{"compound": "MgSnGeO₅", "space_group": "#15", "method": "HSE06 hybrid DFT", "computed smallest direct gap [eV]": 3.921}
{"compound": "Rb₂PdBrCl₂I", "space_group": "#38", "method": "M08-SO", "computed smallest direct gap [eV]": 4.787}